Calculated properties

Crystal  Symmetry  Case  Functional  Surface energy γ [J m-2]
(010)-oriented V$_{5}$Mo$_{2}$ surface  #12  top layer V$_{5}$Mo$_{2}$, then V$_{5}$Mo$_{2}$  r2SCAN  2.8
IrP3O9  P-1  (001) surface, ending in half a plane of Ir over O  r2SCAN  1.2